DFT results

Calculations on gaseous GaF2Cl (name: chlorodifluorogallium) with binary-encounter-Bethe (BEB) theory on Hartree-Fock orbitals with an ωB97M-V threshold (remark: not checked against measurements) yield a total electron-impact ionization cross section at 200 eV of 6.19 Å², a total electron-impact ionization cross section at 500 eV of 4.09 Å² and a total electron-impact ionization cross section at 1000 eV of 2.63 Å². With binary-encounter-Bethe (BEB) theory on Hartree-Fock orbitals with an ωB97M-V threshold, we obtain for gaseous C6F14 (name: perfluorohexane) (remark: not checked against measurements; its ionization threshold is unsure) a total electron-impact ionization cross section at 200 eV of 18.8 Å², a total electron-impact ionization cross section at 500 eV of 12.9 Å² and a total electron-impact ionization cross section at 1000 eV of 8.37 Å². With binary-encounter-Bethe (BEB) theory on Hartree-Fock orbitals with an ωB97M-V threshold, we obtain for gaseous GeF(OH)3 (name: fluorotrihydroxygermane) (remark: not checked against measurements) a total electron-impact ionization cross section at 200 eV of 7.32 Å², a total electron-impact ionization cross section at 500 eV of 4.67 Å² and a total electron-impact ionization cross section at 1000 eV of 2.92 Å². With binary-encounter-Bethe (BEB) theory on Hartree-Fock orbitals with an ωB97M-V threshold, we obtain for gaseous IrF5 (name: iridium pentafluoride) (remark: not checked against measurements; its ionization threshold is unsure; Hartree-Fock's electronic state may differ from DFT's) a total electron-impact ionization cross section at 200 eV of 7.83 Å², a total electron-impact ionization cross section at 500 eV of 5.35 Å² and a total electron-impact ionization cross section at 1000 eV of 3.45 Å². With binary-encounter-Bethe (BEB) theory on Hartree-Fock orbitals with an ωB97M-V threshold, we obtain for gaseous Mo(CF3)F5 (name: pentafluoro(trifluoromethyl)molybdenum) (remark: not checked against measurements; Hartree-Fock's electronic state may differ from DFT's) a total electron-impact ionization cross section at 200 eV of 11.1 Å², a total electron-impact ionization cross section at 500 eV of 7.60 Å² and a total electron-impact ionization cross section at 1000 eV of 4.92 Å². With binary-encounter-Bethe (BEB) theory on Hartree-Fock orbitals with an ωB97M-V threshold, we obtain for gaseous ClO2F (name: fluorodioxochlorine) (remark: not checked against measurements) a total electron-impact ionization cross section at 200 eV of 5.15 Å², a total electron-impact ionization cross section at 500 eV of 3.35 Å² and a total electron-impact ionization cross section at 1000 eV of 2.12 Å². Calculations on gaseous CF2 (name: difluorocarbene) with binary-encounter-Bethe (BEB) theory on Hartree-Fock orbitals with an ωB97M-V threshold (remark: not checked against measurements) yield a total electron-impact ionization cross section at 200 eV of 3.21 Å², a total electron-impact ionization cross section at 500 eV of 2.14 Å² and a total electron-impact ionization cross section at 1000 eV of 1.37 Å². With binary-encounter-Bethe (BEB) theory on Hartree-Fock orbitals with an ωB97M-V threshold, we obtain for gaseous CF3CN (name: trifluoroacetonitrile) (remark: not checked against measurements) a total electron-impact ionization cross section at 200 eV of 6.10 Å², a total electron-impact ionization cross section at 500 eV of 4.03 Å² and a total electron-impact ionization cross section at 1000 eV of 2.57 Å². Calculations on gaseous SiF2Cl2 (name: dichlorodifluorosilane) with binary-encounter-Bethe (BEB) theory on Hartree-Fock orbitals with an ωB97M-V threshold (remark: not checked against measurements) yield a total electron-impact ionization cross section at 200 eV of 7.78 Å², a total electron-impact ionization cross section at 500 eV of 4.76 Å² and a total electron-impact ionization cross section at 1000 eV of 2.94 Å². Calculations on gaseous FCN (name: cyanogen fluoride) with binary-encounter-Bethe (BEB) theory on Hartree-Fock orbitals with an ωB97M-V threshold (remark: not checked against measurements) yield a total electron-impact ionization cross section at 200 eV of 3.40 Å², a total electron-impact ionization cross section at 500 eV of 2.17 Å² and a total electron-impact ionization cross section at 1000 eV of 1.36 Å². Calculations on gaseous SnF2Cl2 (name: dichlorodifluorotin) with binary-encounter-Bethe (BEB) theory on Hartree-Fock orbitals with an ωB97M-V threshold (remark: not checked against measurements) yield a total electron-impact ionization cross section at 200 eV of 8.23 Å², a total electron-impact ionization cross section at 500 eV of 5.02 Å² and a total electron-impact ionization cross section at 1000 eV of 3.09 Å². Calculations on gaseous PtF4 (name: platinum tetrafluoride) with binary-encounter-Bethe (BEB) theory on Hartree-Fock orbitals with an ωB97M-V threshold (remark: not checked against measurements; Hartree-Fock's electronic state may differ from DFT's) yield a total electron-impact ionization cross section at 200 eV of 7.07 Å², a total electron-impact ionization cross section at 500 eV of 4.80 Å² and a total electron-impact ionization cross section at 1000 eV of 3.09 Å². With binary-encounter-Bethe (BEB) theory on Hartree-Fock orbitals with an ωB97M-V threshold, we obtain for gaseous ClF3 (name: chlorine trifluoride) (remark: not checked against measurements) a total electron-impact ionization cross section at 200 eV of 5.17 Å², a total electron-impact ionization cross section at 500 eV of 3.43 Å² and a total electron-impact ionization cross section at 1000 eV of 2.19 Å². Calculations on gaseous CoF2(OH) (name: difluoro(hydroxo)cobalt) with binary-encounter-Bethe (BEB) theory on Hartree-Fock orbitals with an ωB97M-V threshold (remark: not checked against measurements; Hartree-Fock's electronic state may differ from DFT's) yield a total electron-impact ionization cross section at 200 eV of 5.71 Å², a total electron-impact ionization cross section at 500 eV of 3.90 Å² and a total electron-impact ionization cross section at 1000 eV of 2.53 Å². Calculations on gaseous CF3CF2CH3 (name: 1,1,1,2,2-pentafluoropropane) with binary-encounter-Bethe (BEB) theory on Hartree-Fock orbitals with an ωB97M-V threshold (remark: not checked against measurements; its ionization threshold is unsure) yield a total electron-impact ionization cross section at 200 eV of 8.98 Å², a total electron-impact ionization cross section at 500 eV of 5.97 Å² and a total electron-impact ionization cross section at 1000 eV of 3.81 Å². With binary-encounter-Bethe (BEB) theory on Hartree-Fock orbitals with an ωB97M-V threshold, we obtain for gaseous SeF5 (name: selenium pentafluoride) (remark: not checked against measurements) a total electron-impact ionization cross section at 200 eV of 6.76 Å², a total electron-impact ionization cross section at 500 eV of 4.59 Å² and a total electron-impact ionization cross section at 1000 eV of 2.96 Å². Calculations on gaseous AsO2(OH) (name: hydroxodioxoarsenic) with binary-encounter-Bethe (BEB) theory on Hartree-Fock orbitals with an ωB97M-V threshold (remark: not checked against measurements) yield a total electron-impact ionization cross section at 200 eV of 5.91 Å², a total electron-impact ionization cross section at 500 eV of 3.70 Å² and a total electron-impact ionization cross section at 1000 eV of 2.30 Å².